First-principles data

| crystal | system | functional | remark | C_Q(¹¹⁵In) [MHz] | quadrupole asymmetry parameter η |
|---|---|---|---|---|---|
| low-density amorphous InGaZnO4 (5.53 g/cm³) | In atom (neighbours O at 2.03, 2.10, 2.13 and 2.18 Å; H at 1.94 Å; nearest metal In at 3.21 Å; 1.94 Å from the defect) at an O vacancy holding one H (charge -1; as H on metal; the missing O was bonded to 3 In and 1 Zn; nearest metals In at 1.7 Å, Zn at 2.0 Å, In at 2.5 Å, In at 2.7 Å and In at 2.8 Å) | LAK on r2SCAN geometries | such values missed their lab check, which had only other elements; a learned potential made the glass; it may ionize in a larger cell; metals trap two of the electrons, and in HSE06 such forms are almost never as stable as charge +1 | 212 | 0.69 |